ThCu2Si2 (P4/nmm) was studied in DFT-r2SCAN, where its lattice constant a equals 4.127 Å, its lattice constant c equals 9.727 Å, its density equals 8.323 g/cm³, its mean distance to the nearest neighbour equals 2.543 Å and its shortest distance between two atoms equals 2.381 Å.
A sheet of PbSnO2 (P4/nmm) (1 layer) was studied in PBE0@PBE, where its calculated smallest direct gap equals 4.215 eV.